[DFT (r2SCAN)] SmCuO2 in R-3m (remark: 4f levels left out): calculated lowest direct bandgap = 2.84 eV
[DFT (r2SCAN)] AuY2Si3 in Fmmm, #69: mean atoms-in-molecules (AIM) charge on Y = 1.69 e, mean atoms-in-molecules (AIM) charge on Au = -1.88 e, mean atoms-in-molecules (AIM) charge on Si = -0.50 e